## AgBa2CaSr in P4/mmm, no. 123
PET-OMat-S (machine-learned potential) results
E_f: -0.07 eV/atom